At the r2SCAN+rVV10 level, a gain peak (mostly the symmetric C-H stretch of CH2 bonded to two C; the higher in wavenumber of 2 such) in the infrared difference spectrum (after less before, reacting groups only, field normal to the surface, 20 cm-1 line width) of the step O-H* + Ir(EtCp)(cod) → O-Ir(cod)* + EtCpH (cod = 1,5-cyclooctadiene) on OH-terminated α-cristobalite SiO2(101) with 4.9 single Si-OH groups per nm² (A_cell = 1.6 nm²) (remark: such values missed their lab check in r2SCAN+rVV10; the product may have lower forms) shows a harmonic frequency of 3032 1/cm.